DFT results

When Mn₃MoN₄ (space group I4̄2m, tetragonal) is calculated with a test of r2SCAN's magnetic order (no splitting calculated) (remark: not an altermagnet), the average altermagnetic splitting ⟨ΔE⟩ from HSE06 is 0.000 eV.
We ran DFT-HSE06 on Fe₁₂V₅O₂₆(PO₄) (space group C2, monoclinic) and found that its average altermagnetic splitting ⟨ΔE⟩ from HSE06 is 0.229 eV.